Computed values

Formula, Case, Method, Result
free pair of neutral germanium and lanthanum atoms, "lowest electronic state found, spin-unrestricted", scalar-relativistic r2SCAN, ⟨S²⟩ value at R = 1.3 Å 0.75; ⟨S²⟩ value at R = 1.4 Å 0.75; ⟨S²⟩ value at R = 1.5 Å 0.75; ⟨S²⟩ value at R = 1.6 Å 0.75; ⟨S²⟩ value at R = 1.8 Å 0.75; ⟨S²⟩ value at R = 2 Å 0.76
free pair of neutral hafnium and lead atoms, "lowest electronic state found, spin-unrestricted", scalar-relativistic r2SCAN, ⟨S²⟩ value at R = 0.45 Å 0.00; ⟨S²⟩ value at R = 0.5 Å 2.01; ⟨S²⟩ value at R = 0.6 Å 2.06; ⟨S²⟩ value at R = 0.7 Å 2.02; ⟨S²⟩ value at R = 0.8 Å 2.01; ⟨S²⟩ value at R = 0.9 Å 2.01
free pair of neutral hydrogen and cesium atoms, "lowest electronic state found, spin-unrestricted", scalar-relativistic r2SCAN, ⟨S²⟩ value at R = 0.25 Å 0.59; ⟨S²⟩ value at R = 0.3 Å 2.00; ⟨S²⟩ value at R = 0.35 Å 2.00; ⟨S²⟩ value at R = 0.4 Å 2.00; ⟨S²⟩ value at R = 0.45 Å 0.66; ⟨S²⟩ value at R = 0.5 Å 0.27
free pair of neutral chromium and xenon atoms, "lowest electronic state found, spin-unrestricted", scalar-relativistic r2SCAN, ⟨S²⟩ value at R = 1.3 Å 6.02; ⟨S²⟩ value at R = 1.4 Å 6.02; ⟨S²⟩ value at R = 1.5 Å 6.02; ⟨S²⟩ value at R = 1.6 Å 6.03; ⟨S²⟩ value at R = 1.8 Å 6.12; ⟨S²⟩ value at R = 2 Å 12.01
free pair of neutral oxygen and vanadium atoms, "lowest electronic state found, spin-unrestricted", scalar-relativistic r2SCAN, ⟨S²⟩ value at R = 0.4 Å 0.75; ⟨S²⟩ value at R = 0.45 Å 0.75; ⟨S²⟩ value at R = 0.5 Å 0.75; ⟨S²⟩ value at R = 0.6 Å 3.75; ⟨S²⟩ value at R = 0.7 Å 3.75; ⟨S²⟩ value at R = 0.8 Å 3.75
an isolated pair of neutral Rb and Au atoms, "lowest electronic state found, spin-unrestricted", scalar-relativistic r2SCAN, ⟨S²⟩ value at R = 2.4 Å 0.00
an isolated pair of neutral Be and Cs atoms, "lowest electronic state found, spin-unrestricted", scalar-relativistic r2SCAN, ⟨S²⟩ value at R = 0.9 Å 3.76; ⟨S²⟩ value at R = 1 Å 3.76; ⟨S²⟩ value at R = 1.1 Å 3.76; ⟨S²⟩ value at R = 1.2 Å 3.76; ⟨S²⟩ value at R = 1.3 Å 3.76; ⟨S²⟩ value at R = 1.4 Å 3.76
free pair of neutral aluminum and copper atoms, "lowest electronic state found, spin-unrestricted", scalar-relativistic r2SCAN, ⟨S²⟩ value at R = 1.8 Å 0.00; ⟨S²⟩ value at R = 2 Å 0.00
free pair of neutral krypton atoms, "lowest electronic state found, spin-unrestricted", scalar-relativistic r2SCAN, ⟨S²⟩ value at R = 3.5 Å 0.00; ⟨S²⟩ value at R = 3.75 Å 0.00
free pair of neutral germanium and mercury atoms, "lowest electronic state found, spin-unrestricted", scalar-relativistic r2SCAN, ⟨S²⟩ value at R = 0.35 Å 2.46; ⟨S²⟩ value at R = 0.4 Å 0.00; ⟨S²⟩ value at R = 0.45 Å 0.00; ⟨S²⟩ value at R = 0.5 Å 0.00; ⟨S²⟩ value at R = 0.6 Å 0.00; ⟨S²⟩ value at R = 0.7 Å 0.00
an isolated pair of neutral Sn and Tl atoms, "lowest electronic state found, spin-unrestricted", scalar-relativistic r2SCAN, ⟨S²⟩ value at R = 1.5 Å 0.76; ⟨S²⟩ value at R = 1.6 Å 0.76; ⟨S²⟩ value at R = 1.8 Å 0.76; ⟨S²⟩ value at R = 2 Å 0.76; ⟨S²⟩ value at R = 2.2 Å 3.76; ⟨S²⟩ value at R = 2.4 Å 3.76
an isolated pair of neutral Ge and Sb atoms, "lowest electronic state found, spin-unrestricted", scalar-relativistic r2SCAN, ⟨S²⟩ value at R = 2.2 Å 0.76